DFT results

Within r²SCAN+rVV10, the reaction Si-N + HBr → Si-Br + H-N of one molecule with one Si-N bond in amorphous phase of Hf2Si2O5N2 (at one 1.78 Å bond picked for a low transition state, with the attacked Si bonded to 2 O and 2 N, and the leaving N to 1 Si and 3 Hf at angles of 98°, 112° and 136° to the bond, in the product) (remark: a learned potential made the glass; other bonds change too) is found to have a Bader charge of the attacked Si of 3.09 e, a Bader charge of the leaving N of -1.62 e, a Bader charge of the molecule's Br of -0.67 e and a Bader charge of the transferred H of 0.37 e.